A sheet of C was studied in r²SCAN, where its electron work function equals 4.3 eV. YLuZn17 in R3m was studied in r²SCAN, where its E_f equals -0.3 eV atom⁻¹. Within AM05, a (11-20)-oriented ordered Hg0.5Zn0.5S surface in R3m, no. 160 (4.0 Å thin film) is found to have a computed lowest direct band-gap energy E_dir of 2.315 eV. A (111) film of Al (about 12 Å thick) was studied in revPBE, where its computed band-gap energy equals 0.0 eV. Within PET-OMat-S+D3(BJ) (machine-learned potential), Sb4SeS3Te2 in Pm, no. 6 is found to have a Voigt–Reuss–Hill shear modulus of 16.15 GPa, a polycrystalline Young's modulus (Hill) of 41.13 GPa, a frequency of the highest optical mode at Γ in the computed cell of 241.3 cm⁻¹, an alloy formation enthalpy from the R3m parent compounds Sb2Se2Te and Sb2S2Te of -1.954 meV/atom and a polycrystalline Poisson's ratio ν (Hill average) of 0.274. Within GGA-PBEsol, the (11-20) surface of Si2CGe in P3m1 (8.5 Å film) is found to have a mean nearest-neighbor separation of 2.002 angstrom, an extent of the slab's atomic coordinates along the surface normal of 8.312 angstrom and a minimum interatomic distance of 1.820 angstrom. A neutral C interstitial in YPtCd in I4mm (27-atom cell) was studied in GGA-PBEsol, where its maximum host-atom displacement equals 0.338 angstrom. Within GGA-PBE, C14 HfAl2 in P63/mmc, no. 194 is found to have an E_f of -0.4 eV atom⁻¹. a (100)-oriented orthorhombic magnesium silicon nitride surface in Pna21, no. 33 (13.3 Å thin film) was studied in GGA-PBE, where its EA equals 2.6 eV. The (10-10) surface of HfTi2N3 in P-3m1 (10.7 Å film) was studied in GGA-PBE, where its surface energy σ equals 2.5 J m-2. A two-dimensional structure of Hf2TiS6 in C2/m, no. 12 (1L) was studied in rev-vdW-DF2, where its EA equals 5.8 eV. Within GGA-PBEsol, a (11-20)-oriented CSi7 surface in P3m1, no. 156 (7.3 Å thin film) is found to have an ionization energy of 5.0 eV.